Calculated properties

[DFT (r2SCAN)] monoclinic Sn₂GeSi₃N₈ (Cc, monoclinic): CBM effective mass = 0.38 m_0
[hybrid DFT (HSE06)] hexagonal Ca₆Pd₂Ge (101̄0) surface (P6̄2m, hexagonal), thickness t = 6.7 Å (remark: doubtful: it includes the strain energy of another functional's geometry): surface energy σ = 0.60 J/m2
[DFT (r2SCAN)] trigonal GaBPSb (P3m1, trigonal): unit cell dimension a = 3.757 Å, unit-cell parameter c = 6.288 Å
[DFT (PBEsol)] Mg2YAg (Cmcm), Hf substituting for Y, 1 in 8: DOS within ~0.4 eV of EF = 0.640 states/eV per atom